Simulation summary

When a neutral H interstitial in Hf4C3Sb (P63/mmc) (48-atom cell, from the pure elements) is calculated with PET-OMAD-S (machine-learned potential), the E_form is 0.6 eV.
We ran PET-OMat-S+D3(BJ) (machine-learned potential) on the neutral point defect V_Cl in tetragonal Ag2ZnCl4 (I-4) (35-atom simulation cell, with respect to the elemental phases) and found that its E_form is 2.9 eV.
We ran r²SCAN on the neutral point defect Si_Cu in monoclinic Ba3Cu2Si4 (C2/m) (27-atom simulation cell, with respect to the elemental phases) and found that its E_form is -0.6 eV.
We ran DFT-LDA on a neutral Pd interstitial in Pd13Tl9 (P-3m1) (44-atom cell, Tl-rich) (remark: doubtful: it includes the strain energy of another functional's geometry) and found that its E_form is 0.7 eV.